Task: estimate the DFT (PBE) result for YGaAlN3 (yttrium gallium aluminum nitride) (space group P3m1, #156) (using the YScAlN3 cell parameters).
Answer: theoretical minimum direct energy gap 1.636 eV